DFT results

[r²SCAN] ordered ZnSe0.25S0.75 [P-43m], rhenium replacing zinc (ReZn), atomically ordered alloy: Bader charge of the Re atom (defect charge +3) = 1.32 e, Bader charge of the Re atom (defect charge +2) = 1.18 e, Bader charge of the Re atom (defect charge +1) = 1.02 e, Bader charge of the Re atom (defect charge -1) = 0.64 e
[r²SCAN] ordered Mg0.5Zn0.5O [Pmc2_1], rhenium replacing zinc (ReZn), atomically ordered alloy: Bader charge of the Re atom (defect charge +4) = 2.77 e, Bader charge of the Re atom (defect charge +3) = 2.45 e, Bader charge of the Re atom (defect charge +2) = 2.03 e, Bader charge of the Re atom (defect charge 0) = 1.36 e